First-principles data

MoSn2S6 (space group C2/m, No. 12), biaxially strained by -2.4% in the (001) plane by hybrid DFT (HSE06) -> magnetic moment 0.22 μB per atom
CrAl4B10 (space group P6/mmm) by DFT (PBE) -> magnetic moment 0.12 μB per atom
VPtS2Se2 (space group C2/m, No. 12), +1% uniaxial deformation along [001] by r2SCAN+rVV10 -> magnetic moment 0.21 μB per atom
Fe2PtPdNi8 (space group Pm) by DFT (LDA) -> magnetic moment 0.94 μB per atom